Compound & Symmetry & Method & Remark & Heat of formation [eV per atom] \\
\hline
SrHg$_2$Ge$_2$ & I4/mmm, no. 139 & rev-vdW-DF2 & - & -0.23 \\
Sc$_3$AgIr$_2$ & P$\bar{3}$m1, no. 164 & PET-OMAD-S (machine-learned potential) & - & -0.78 \\
PbZn2CdSe2Te2 & Cm & DFT (r2SCAN) & - & -0.56 \\
Hg$_2$Cu$_3$S$_5$ & R3m, no. 160 & DFT (LDA) & - & -0.18 \\
BiYO$_3$ & R$\bar{3}$, no. 148 & DFT (LDA) & - & -2.73 \\
Ti$_2$Ge & P4/nmm, no. 129 & rVV10 & doubtful: it includes the strain energy of another functional's geometry & -0.51 \\
InSc$_3$N$_2$As$_2$ & P3m1, no. 156 & r2SCAN+SOC & - & -0.89 \\
CsPtO$_6$I & P312, no. 149 & DFT (r2SCAN) & - & -0.80 \\
HfW$_3$Se$_7$Te & P3m1, no. 156 & r2SCAN+D3(BJ) & - & -0.68 \\
La$_2$HfZn$_3$In$_6$ & C2/m, no. 12 & SOGGA & - & -0.30 \\
VNi & P21/m & DFT-PBEsol & - & -0.19 \\
Ba2SrTl3S3Cl3 & Cm & r2SCAN+rVV10 & - & -1.86 \\
LiTaTe$_2$ & P6$_3$/mmc, no. 194 & MS-B86bl & - & -0.56 \\
SnTa2O6 & C2/c & hybrid DFT (HSE06) & - & -2.58 \\
Mg2HgCd3S3Te3 & P31m & hybrid DFT (HSE06) & - & -0.76 \\
TaMo$_2$SiC$_4$ & P3m1, no. 156 & LDA+SOC & doubtful: it includes the strain energy of another functional's geometry & 0.26 \\
HfZr$_2$SSe$_5$ & P3m1, no. 156 & PET-OMat-S (machine-learned potential) & doubtful: it includes the strain energy of another functional's geometry & -1.38 \\
NiAl$_2$ & Cmmm, no. 65 & hybrid DFT (HSE06) & - & -0.36 \\
Ag$_2$B & P6$_3$/mmc, no. 194 & optPBE-vdW & - & 0.77 \\
Zn$_2$Zr$_3$O$_8$ & C2/m, no. 12 & SevenNet-0 (machine-learned potential) & - & -2.63 \\
Al$_2$GeS & I$\bar{4}$2d, no. 122 & DFT (r2SCAN) & - & -0.52 \\
AlIn3P3As & Pm & SG4 & - & -0.21 \\
Rh$_2$B$_3$ & P6$_3$/mmc, no. 194 & SCAN & - & -0.17 \\
Ca$_6$HfSe$_7$S & I4mm, no. 107 & DFT-PBEsol & - & -1.92 \\